DFT-r2SCAN predicts that a W dopant on a Hf site complexed with a Sn dopant on a Hf site in monoclinic hafnium oxide (in its lowest form at each charge) (remark: the supercell may bias an open shell's anisotropy; not checked against measurements) has a lowest principal value of the force dipole tensor at defect charge q = 0 (positive when it dilates the crystal) of -5.6 eV, a P2 (q = 0), elastic dipole tensor eigenvalue with P1 ≤ P2 ≤ P3 (positive for expansion) of -2.6 eV and a P1 in the 0 charge state (elastic dipole principal values ordered P1 ≥ P2 ≥ P3, positive for dilatation of the crystal) of -1.6 eV.